Calculated properties

tetragonal HfO2, Au substituting for Hf (AuHf) by DD-RSH-CAM (remark: this charge state isn't settled) -> distance from the Au atom to its nearest neighbour, O (charge +3) 1.90 Å, displacement of the Au atom from the lattice site (charge +3) 0.29 Å, distance from the Au atom to its nearest neighbour, O (charge -1) 1.96 Å, displacement of the Au atom from the lattice site (charge -1) 0.43 Å, distance from the Au atom to its nearest neighbour, O (charge -2) 2.10 Å, displacement of the Au atom from the lattice site (charge -2) 0.22 Å
t-ZrO2, Au substituting for Zr (AuZr) by DD-RSH-CAM (remark: this charge state isn't settled) -> distance from the Au atom to its nearest neighbour, O (charge +3) 1.91 Å, displacement of the Au atom from the lattice site (charge +3) 0.30 Å, distance from the Au atom to its nearest neighbour, O (charge -1) 1.96 Å, displacement of the Au atom from the lattice site (charge -1) 0.47 Å, distance from the Au atom to its nearest neighbour, O (charge -2) 2.15 Å, displacement of the Au atom from the lattice site (charge -2) 0.23 Å